Simulation summary

Crystal; Space group; Method; Remark; Hole mass (harmonic mean over directions) [m_e]
barium metaphosphate; P-31m; r²SCAN; doubtful; 8.073